According to HSE06+D3(BJ), AsP₂S₆ [P3̄1m] (remark: doubtful: it includes the strain energy of another functional's geometry) has an energy of mixing from AsS2 and PS2 in the P-3m1 structure of -23.15 meV/atom.